Simulation summary

LiCu2AsS4 in I-42m | HSE06 | computed band-gap energy: 1.7 eV
Fr3Al2H9 in P63/mmc | r2SCAN | computed band-gap energy: 3.6 eV
CuAmSe₂ in P3m1, trigonal | r2SCAN | computed band-gap energy: 0.0 eV
C₁₁H₁₂O₃ in P2₁, monoclinic | HSE06 | computed band-gap energy: 5.2 eV
MgRu₂As₂ in I4/mmm, tetragonal | HSE06 | computed band-gap energy: 0.0 eV
K₂CdP₂O₆ in C2/m, monoclinic | r2SCAN | computed band-gap energy: 4.2 eV
C₃H₁₄N₂O₁₁S₂U in P1̄, triclinic | HSE06 | computed band-gap energy: 4.5 eV
Sr2RhAuN in P4/mmm | r2SCAN | computed band-gap energy: 0.0 eV
CH₃EuO₇S in P4₁, tetragonal | HSE06 | computed band-gap energy: 2.8 eV
K₃Sm₂AcTe₆ in C2/m, monoclinic | HSE06 (remark: 4f levels left out) | computed band-gap energy: 2.1 eV
CuSc₂B₄O₁₀ in P2₁/c, monoclinic | HSE06 | computed band-gap energy: 4.1 eV
Tl₃NbSe₄ in I4̄3m, cubic | HSE06 | computed band-gap energy: 2.6 eV
VMnFeAl in F-43m | r2SCAN | computed band-gap energy: 0.0 eV
Ba₆SeS₃Br₂ in C2/m, monoclinic | HSE06 | computed band-gap energy: 0.0 eV
ZnMoTeO₆ in P2₁2₁2, orthorhombic | GW (G0W0 from r2SCAN) | computed band-gap energy: 4.8 eV
C₁₅H₁₂CrN₂O₂S₂ in P1̄, triclinic | r2SCAN+rVV10 | computed band-gap energy: 2.1 eV
Li₄SmDy₃S₈ in R3̄m, rhombohedral | HSE06 (remark: 4f levels left out) | computed band-gap energy: 2.8 eV
Sr₂Ir₃PdAs₄ in P4̄m2, tetragonal | r2SCAN | computed band-gap energy: 0.0 eV
Cs₂SmYS₄ in P2/m, monoclinic | HSE06 (remark: 4f levels left out) | computed band-gap energy: 3.0 eV
Tl2CuSbS4 in I-4 | HSE06 | computed band-gap energy: 1.6 eV
SbOF₃ in P2₁2₁2₁, orthorhombic | r2SCAN | computed band-gap energy: 3.0 eV
AgNiBr₆ in P1̄, triclinic | r2SCAN+U+rVV10 | computed band-gap energy: 0.0 eV
YMo2B6 in Immm | r2SCAN | computed band-gap energy: 0.0 eV
K₃Pu(PO₄)₂ in P2₁/m, monoclinic | HSE06 | computed band-gap energy: 3.6 eV